Calculations on the point defect Ag<sub>Mg</sub> (6-fold site) in majindeite (Mg<sub>2</sub>Mo<sub>3</sub>O<sub>8</sub>) (substituted fraction x = 1/4) with DFT-r2SCAN (remark: doubtful: a label or description may not fit the structure that was computed) yield an a-axis length of 5.756 Å, a c-axis length of 10.78 Å, an avg. dopant–NN distance (6 neighbors) of 2.379 Å and a volume change per atom of 4.375 %.
Calculations on PbI2 [Cmc21] with r2SCAN+rVV10 yield an a-axis length of 4.559 Å, a unit-cell parameter b of 7.897 Å, a c-axis length of 14.14 Å, a mass per unit volume of 6.017 g/cm^3, a mean nearest-neighbour distance of 3.235 Å and an average distance from I to its 3 nearest neighbors of 3.235 Å. Measurements on PbI2 (P-3m1) find a density of 6.16 g/cm³ (specific gravity).
With DFT-r2SCAN, we obtain for the point defect Ge<sub>Si</sub> in SrCu<sub>3</sub>Si<sub>2</sub> [No. 194] (substituted fraction x = 1/12) an a-axis length of 4.035 Å, a c-axis length of 14.40 Å, an avg. dopant–NN distance (7 neighbors) of 2.606 Å and a volume change per atom of 0.429 %.
With DFT-PBEsol, we obtain for CrRh<sub>4</sub>CuGa<sub>2</sub> [No. 123] an a-axis length of 4.176 Å and a c-axis length of 5.996 Å.
Calculations on C substituting for N (site 6 of 7) in Hf2Ti2Cr3N7 [R3m] (4.76% C) with DFT-r2SCAN (remark: doubtful) yield an a-axis length of 3.075 Å, a c-axis length of 50.76 Å, an avg. dopant–NN distance (6 neighbors) of 2.107 Å and a volume change per atom of 0.341 %.
With DFT-HSE06, we obtain for ordered Sc<sub>0.4</sub>In<sub>0.6</sub>N [No. 160] an a-axis length of 3.499 Å, a c-axis length of 42.46 Å, a mass per unit volume of 5.582 g/cm^3, a mean nearest-neighbour distance of 2.118 Å and a shortest interatomic contact of 2.084 Å.
Calculations on PtPdSi [No. 6] with DFT-r2SCAN yield an a-axis length of 6.344 Å, a unit-cell parameter b of 3.583 Å and a c-axis length of 6.416 Å.
Calculations on the point defect Bi<sub>Sn</sub> (5-fold site) in PbSnSSe [No. 8] (substituted fraction x = 1/6) with DFT-r2SCAN yield an a-axis length of 14.74 Å, a unit-cell parameter b of 4.156 Å, a c-axis length of 8.812 Å, an avg. dopant–NN distance (5 neighbors) of 2.904 Å and a volume change per atom of -0.642 %.
Calculations on Sc3Rh2In3 [P-62m] with DFT-r2SCAN yield an a-axis length of 7.459 Å, a c-axis length of 3.270 Å, a mass per unit volume of 7.221 g/cm^3, a mean nearest-neighbour distance of 2.824 Å and a shortest interatomic contact of 2.767 Å.
Calculations on PdCu<sub>2</sub>Sn<sub>4</sub> [No. 166] with DFT-r2SCAN yield an a-axis length of 4.280 Å, a c-axis length of 27.05 Å, a mass per unit volume of 8.224 g/cm^3, a mean nearest-neighbour distance of 2.676 Å and a shortest interatomic contact of 2.628 Å.
Calculations on ZrAuGa [No. 216] with DFT-HSE06 yield an a-axis length of 6.259 Å, a mass per unit volume of 9.698 g/cm^3, a mean nearest-neighbour distance of 2.710 Å and an average distance from Ga to its 4 nearest neighbors of 2.710 Å.
Calculations on WReS3Se [Cm] with r2SCAN+D3(BJ) yield an a-axis length of 12.72 Å, a unit-cell parameter b of 3.197 Å, a c-axis length of 5.517 Å, a mass per unit volume of 8.158 g/cm^3, a mean nearest-neighbour distance of 2.403 Å and an angle β between the conventional lattice vectors a and c of 98.43 °.
Calculations on the point defect Pt<sub>Mg</sub> (site 2 of 2) in Mg<sub>2</sub>SiO<sub>4</sub> [No. 164] (6.25% Pt-doped) with DFT-HSE06 yield an a-axis length of 5.968 Å, a c-axis length of 4.806 Å, an avg. dopant–NN distance (6 neighbors) of 2.236 Å and a volume change per atom of 1.504 %.
Calculations on the point defect Cd<sub>Mn</sub> in TiMnRhSn [No. 216] (substituted fraction x = 1/8) with DFT-r2SCAN (remark: doubtful: the cells may be in different spin or electronic states, so their differences needn't come from the stated change) yield an a-axis length of 6.361 Å, an avg. dopant–NN distance (8 neighbors) of 2.823 Å and a volume change per atom of 9.410 %.
With DFT-r2SCAN, we obtain for La substituting for Sr in Ba5Sr2Ca5 [C2/m] (1 in 6) an a-axis length of 14.10 Å, a unit-cell parameter b of 6.707 Å, a c-axis length of 14.08 Å, an avg. dopant–NN distance (14 neighbors) of 4.291 Å and a volume change per atom of -1.569 %.
With DFT-r2SCAN, we obtain for the point defect Ag<sub>Ni</sub> in Ti<sub>2</sub>Ni [No. 227] (substituted fraction x = 1/8) an a-axis length of 11.34 Å, an avg. dopant–NN distance (12 neighbors) of 2.786 Å and a volume change per atom of 2.509 %.